Simulation summary

HSE06 hybrid DFT run on Sc5PSe4 (space group #87), (100) slab, 17.0 Å film finished: density of states within about 0.2 eV of the Fermi level = 0.465 states/eV per atom
HSE06 hybrid DFT run on TiVCrMn (space group P4mm) (remark: doubtful: a missing or small moment may come from starting with too little spin, or none) finished: density of states within about 0.2 eV of the Fermi level = 0.742 states/eV per atom
r2SCAN meta-GGA run on Ni2Pt (space group #63), (001) slab, 9.2 Å film finished: density of states within about 0.2 eV of the Fermi level = 1.109 states/eV per atom, spin polarisation near the Fermi level = -71.12 %, largest spin moment on one atom = 1.013 μB
r2SCAN meta-GGA run on Ni2CaSiAs (space group #107), (100) slab, 7.9 Å film finished: density of states within about 0.2 eV of the Fermi level = 0.555 states/eV per atom
MS-PBEl run on Ti5C4O (space group #71) finished: density of states within about 0.2 eV of the Fermi level = 0.249 states/eV per atom
MVS run on CoNbTi2 (space group #123), (110) slab, 4.2 Å film finished: density of states within about 0.2 eV of the Fermi level = 0.728 states/eV per atom
HSE06 hybrid DFT run on Ir2FeMg (space group #225), (110) slab, 8.5 Å film finished: density of states within about 0.2 eV of the Fermi level = 0.413 states/eV per atom, spin polarisation near the Fermi level = -13.59 %, largest spin moment on one atom = 3.679 μB
HSE06 hybrid DFT run on Zr3ZnO (space group Cmcm) finished: density of states within about 0.2 eV of the Fermi level = 0.445 states/eV per atom
GGA-PBEsol run on La3Rh2PtSn3 (space group P-62m), (10-10) surface, 6.5 Å film finished: density of states within about 0.2 eV of the Fermi level = 0.643 states/eV per atom
GGA-PBEsol run on InRu2Ta (space group #225), (110) slab, 4.5 Å film (remark: doubtful) finished: density of states within about 0.2 eV of the Fermi level = 0.999 states/eV per atom
HSEsol run on Al8RhIr2, film, in (001) orientation,, about 11 Å thick (on the ordered crystal's own axes) finished: density of states within about 0.2 eV of the Fermi level = 0.242 states/eV per atom
r2SCAN meta-GGA run on Pt4CaGe2 (space group #136), (001) slab, 3.9 Å film finished: density of states within about 0.2 eV of the Fermi level = 0.542 states/eV per atom
GGA-PBEsol run on ordered Cs1.5Rb1.5Bi (space group #156), (11-20) slab, 9.7 Å film finished: density of states within about 0.2 eV of the Fermi level = 0.850 states/eV per atom
DFT-LDA run on Sn3TeSe3 (space group #11), (100) slab, 8.8 Å film finished: density of states within about 0.2 eV of the Fermi level = 0.292 states/eV per atom
HSE06 hybrid DFT run on Fe4TaHf5 (space group #123), (110) slab, 8.8 Å film finished: density of states within about 0.2 eV of the Fermi level = 0.528 states/eV per atom
optB86b-vdW run on Mg2B (space group #12) finished: density of states within about 0.2 eV of the Fermi level = 0.315 states/eV per atom